Formula; Space group; Theory; Result
Cu4Sc3Si4; Immm, no. 71; DFT (r2SCAN); "density 5.08 g/cm³; energy above competing phases -33 meV/atom; cohesive energy 4.86 eV/atom; states at Fermi level 0.20 per eV per atom"
PdPbK2F6; Fm-3m, no. 225; DFT (r2SCAN); "largest atomic moment 1.37 μB; magnetisation 0.00 T; lead of parallel spins over the best other order -31 meV per magnetic atom"